Benchmark for Ti2FeRu4RhB2 (P4/mbm)

Net moment. Experiment gives 0.06 μB (saturation moment per atom). Calculations give 0 μB/atom with r²SCAN.